* B2 MgSc, +2% [110] uniaxial strain: PET-MAD-S 1.6 (machine-learned potential) energy relative to the unstrained cell 2.338 meV/atom, uniaxial stress, positive in tension 1.605 GPa
* ScInAlN3 (Cm), Cm order with 57% unlike pairs: PET-MAD-S 1.6+D3(BJ) (machine-learned potential) energy relative to the Cc order 2.056 meV/atom
* Pb₂GaNbO₆ (P4/mmm), (100) in-plane biaxial strain of +0.5%: PBEsol volume 12.6 Å³ per atom
* PdNiGeSi (Pmn2₁), (001) in-plane biaxial strain of -3%: PBEsol volume 13.6 Å³ per atom
* β-CuCl: GW (G0W0@PBE) computed band gap 1.67 eV [observed: CuCl (F-43m): band gap = 3.4 eV (0 K)]
* Zr₄SSe₇ (C2): PBE volume 36.0 Å³ per atom
* AuAlAsCl (R3m): PBEsol+D3(BJ) volume 23.4 Å³ per atom
* BiSbSTe2 (Pm): PBEsol lattice constant a 7.255 Å, lattice constant b 4.199 Å, lattice constant c 10.36 Å, density 6.724 g/cm³, mean distance to the nearest neighbour 2.828 Å, β of the conventional cell 104.7 °
* Zr₂Si₃C₅ (P3m1): HSE06@PBE computed band gap 1.68 eV
* Al₃PAs₂ (P3m1): PBE+D3(BJ) (remark: without LO-TO splitting) top optical phonon 435 cm⁻¹
* Ba₂ZrSnO₆ (Fm3̄m), under an applied pressure of 8 GPa: PBEsol (remark: doubtful) hole mass (harmonic mean over directions) 1.148 m_e
* Co₄HfZrSi₄ (C2/m), applied [001]–[010] shear of +1.8%: SevenNet-0 (machine-learned potential) energy relative to the unstrained cell 0.903 meV/atom, shear stress 1.195 GPa
* CrTi₃ZrN₅ (I4mm): AM05 net moment 0.24 μB per atom
* ScTaGe2Te2 (P4mm): PBE density of states within about 0.2 eV of the Fermi level 0.254 states/eV per atom
* Ca₂ZrTiO₆ (Fm3̄m): GW (G0W0@PBE) computed smallest direct gap 4.091 eV
* Li₃Co₄NbO₈ (C2/m): PBE+U energy of formation -1.97 eV per atom
* W2S3Te, sheet: r²SCAN (remark: doubtful) electron affinity 3.32 eV
* tetragonal TlSe: r²SCAN elastic constant C33 70.57 GPa, elastic constant C44 10.85 GPa, Poisson's ratio (Hill average) 0.291, longitudinal speed of sound in a polycrystal 2.346 km/s, transverse speed of sound in a polycrystal 1.273 km/s, elastic Debye temperature 137.4 K [observed: Debye temperature = 180 K (tetragonal)]
* Fe₄Co₃Ni (I4/mmm), (100) in-plane biaxial strain of +2.4%: EAM (force field) volume 11.8 Å³ per atom
* Nb2WSnSe8 (Imm2): PBE+D3(BJ) volume 22.1 Å³ per atom
* NbW₂MoSe₈ (P3m1), (0001) in-plane biaxial strain of -3.6%: GFN1-xTB (tight binding) density of states within about 0.4 eV of the Fermi level 0.324 states/eV per atom, energy relative to the unstrained cell 26.39 meV/atom, mean in-plane stress, positive in tension -6.482 GPa
* Au6GaAlF12 (R-3m), at 5 GPa: HSE06@PBE computed smallest direct gap 1.213 eV
* Mg₄Hg₂SeSTe₄ (C2): revTPSS computed band gap 1.14 eV
* anatase TiO₂, +1% [110] uniaxial strain: PET-OMat-S+D3(BJ) (machine-learned potential) energy relative to the unstrained cell 0.585 meV/atom, uniaxial stress, positive in tension 1.674 GPa